Simulation summary

compound & system & theory & remark & net Cu gain per ALD cycle at a substrate temperature of 100 °C [atoms/nm²] & net Cu gain per ALD cycle at a substrate temperature of 200 °C [atoms/nm²] & net Cu gain per ALD cycle at a substrate temperature of 300 °C [atoms/nm²] \\
\hline
Cu thermal ALD process [CuI]3/H2 on Cu(111) & doses: 10 Pa for 2 s then 100 Pa for 10 s, with 5 s purges & a mean-field microkinetic model on r2SCAN+rVV10//rev-vdW-DF2 (worse than guessing on published processes) & this model missed its lab check; growth may be false or begin too cold, as the functionals may put it too far downhill; no growth of Cu & 0.00 & 0.00 & 0.094 \\